Computed values

α-cristobalite SiO2(101) with 4.9 F per nm², etch step (*O)SiF3 + CF2(g) → SiF3-CF2-*O (CF2 inserting into the Si-O back bond; once the site has reacted with 2 HF), 1.63 nm² cell / r2SCAN+rVV10 / Si-C distance at the transition state (a bond that the reaction forms) 1.89 Å / O-C distance at the transition state (a bond that the reaction forms) 1.95 Å / scissile Si–O bond length in the transition structure 1.87 Å
otherwise H-covered (000-1) surface of 4H-SiC, reaction SiH3CH3(g) → SiH2CH3* + H* (dissociative adsorption) at two neighbouring top atoms (bare C and bare C), 0.98 nm² cell / r2SCAN+rVV10 (remark: its electronic state is in doubt) / d(Si–C) at the TS (bond formed) 2.66 Å / d(H–C) at the TS (bond formed) 1.83 Å / TS bond length of the Si–H bond that is cleaved 1.59 Å / lower bound on ν‡ (imaginary mode, absolute value) 451 cm^-1